First-principles data

Crystal & Space group & Case & Functional & (11-20) out-of-plane strain [%] \\
\hline
Co3InSnS2 & R-3m & -1.5% biaxial strain in the (11-20) plane & PBE & 0.933 \\
rhombohedral scandium aluminum nitride (ScAl5N6) & R3 & +2% biaxial strain in the (11-20) plane & LDA & -1.611 \\
Ba3SrTa2O9 & P-3m1 & -1% biaxial strain in the (11-20) plane & PBEsol & 0.747 \\
trigonal Ni2In3 intermetallic & P-3m1 & +1% biaxial strain in the (11-20) plane & PBEsol & -0.887 \\
trigonal tantalum niobium chromium nitride (Ta2NbCrN4) & P3m1 & -1.5% biaxial strain in the (11-20) plane & PBE & 1.751 \\
hexagonal TiMoRu6 intermetallic & P-6m2 & +0.8% biaxial strain in the (11-20) plane & PBEsol & -0.742 \\
rhombohedral Li3Al2 intermetallic & R-3m & +1.2% biaxial strain in the (11-20) plane & r²SCAN & -0.083 \\
trigonal ordered Mg0.25Zn0.75O & P3m1 & -2.4% biaxial strain in the (11-20) plane & PBEsol & 2.825 \\